With r2SCAN+U, we obtain for CaMg$_{14}$FeO$_{16}$ (#123) an electron density of states mass of 12 m_e, an effective density of conduction states at 300 K of 9.9e+20 per cm³, a distance to the next conduction band of its spin of 0.00 eV, a hole density of states mass of 23 m_e, an effective density of valence states at 300 K of 2.8e+21 per cm³ and a distance to the next valence band of its spin of 0.84 eV. Calculations on Cs2HgTe (Fm-3m) with r2SCAN+rVV10 yield an electron density of states mass of 1.4 m_e, an effective density of conduction states at 300 K of 4.1e+19 per cm³, a distance to the next conduction band of 0.92 eV, a hole mass of 1.4 m_e, a hole density of states mass of 5.2 m_e and an effective density of valence states at 300 K of 3e+20 per cm³. With r2SCAN+rVV10, we obtain for TlPbI$_3$ (#63) an electron density of states mass of 0.50 m_e, an effective density of conduction states at 300 K of 8.8e+18 per cm³, a distance to the next conduction band of 0.21 eV, a hole mass of 0.76 m_e, a hole density of states mass of 1.4 m_e and an effective density of valence states at 300 K of 4.3e+19 per cm³. Calculations on BaSrGe (Pnma) with r2SCAN meta-GGA yield an electron density of states mass of 0.23 m_e, an effective density of conduction states at 300 K of 2.7e+18 per cm³, a distance to the next conduction band of 0.57 eV, a hole mass of 0.26 m_e, a hole density of states mass of 0.47 m_e and an effective density of valence states at 300 K of 8.1e+18 per cm³. With r2SCAN+rVV10, we obtain for Tl$_2$PbPaBr$_8$ (#10) an electron density of states mass of 7.7 m_e, an effective density of conduction states at 300 K of 5.3e+20 per cm³, a distance to the next conduction band of its spin of 0.00 eV, a distance to the conduction bottom of the other spin of 0.34 eV, a hole density of states mass of 16 m_e and an effective density of valence states at 300 K of 1.6e+21 per cm³. Calculations on C$_3$H$_3$O$_2$Br (#36) with r2SCAN+rVV10 yield an electron density of states mass of 7.4 m_e, an effective density of conduction states at 300 K of 5.1e+20 per cm³, a distance to the next conduction band of 0.12 eV, a hole mass of 4.8 m_e, a hole density of states mass of 7.4 m_e and an effective density of valence states at 300 K of 5e+20 per cm³. Calculations on CrTeBr (#156) with r2SCAN+rVV10 yield an electron density of states mass of 1.7 m_e, an effective density of conduction states at 300 K of 5.7e+19 per cm³, a distance to the next conduction band of its spin of 0.41 eV, a distance to the conduction bottom of the other spin of 1.01 eV, a hole mass of 0.74 m_e and a hole density of states mass of 1.2 m_e. With r2SCAN meta-GGA, we obtain for ZnAlBS4 (I-4) an electron density of states mass of 0.52 m_e, an effective density of conduction states at 300 K of 9.4e+18 per cm³, a distance to the next conduction band of 0.30 eV, a hole mass of 1.5 m_e, a hole density of states mass of 3.8 m_e and an effective density of valence states at 300 K of 1.9e+20 per cm³.